r²SCAN+rVV10 predicts that C14H16N6NiO4S2 (space group P-1) has a VB effective density of states at room temperature of 7e+20 cm^-3, an energy offset ΔE to the next same-spin valence band of 0.09 eV and an energy distance to the opposite-spin VBM of 0.07 eV.
r²SCAN gives La$_4$GeBi$_2$ (space group I$\bar{4}$2d) a mean combined spin moment of each La atom and the polarization it induces of 0.43 μB.